Simulation summary

Within B3LYP-D4/C-PCM with no outer waters, [Ru(NH<sub>2</sub>OH)(OH)(H<sub>2</sub>O)<sub>4</sub>]+ (solvent: water) (octahedral, singlet, ligand bound by 1 amine N, protonated at O on N; ligand, in any protonation state: hydroxylamine) is found to have a Ru–N(amine) distance of 2.068 Å, a r(Ru-OH) of 2.094 Å, a min. Ru–water bond length of 2.145 Å and a longest Ru–OH2 bond length of 2.197 Å.
the aqueous species Ru(C<sub>2</sub>H<sub>8</sub>N<sub>2</sub>)(H<sub>2</sub>O)<sub>4</sub>³⁺ (octahedral, doublet, ligand bound by 2 amine N; ligand, in any protonation state: ethylenediamine) was studied in B3LYP-D4/C-PCM with no outer waters, where its Ru–N(amine) distance equals 2.072 Å, its min. Ru–water bond length equals 2.029 Å and its longest Ru–OH2 bond length equals 2.127 Å.